When a random O atom in reduced-density amorphous InGaZnO$_{4}$ (ρ = 5.24 g cm⁻³) (defectless) is calculated with r2SCAN with a full core hole (remark: such values missed their lab check; a learned potential made the glass), the site-averaged O K-edge XANES centroid (64 sites, range 528–548 eV, broadening 1 eV, aligned to the experimental ZnO peak) is 538.52 eV, the min E$_{centroid}$ across 64 sites for O K-edge XAS (528–548 eV, 1 eV broadening, calibrated on the measured ZnO peak) is 538.01 eV, the centroid energy E$_{c}$ of the O K-edge X-ray absorption spectrum (integration window 528–548 eV, 1 eV broadening, measured ZnO peak as energy calibrant, largest value for 64 sites) is 539.19 eV, the 1σ scatter in the centre of gravity of the oxygen K-edge absorption among 64 sites is 0.22 eV, the site-averaged O K-edge NEXAFS centroid for the 6 atoms with a first coordination shell of 2 Ga and 1 Zn (528–548 eV window, 1 eV broadening, calibrated to the experimental peak position of ZnO) is 538.67 eV and the 3-site mean of the normalised first moment M$_{1}$/M$_{0}$ of the O K-edge XAS for absorbers bonded to 3 Ga (528–548 eV integration window, 1 eV broadening, calibrated against the measured ZnO peak) is 539.02 eV. We ran vdW-DF2 on the WCl$_{5}$ adsorption complex on clean Al(111) (adsorbed without dissociation, 0.91/nm²) (remark: the same calculation in r2SCAN+rVV10 missed its lab check; the slab relaxes otherwise than in r2SCAN+rVV10) and found that its E$_{ad}$ (negative values indicate attraction to the surface) is -2.44 eV.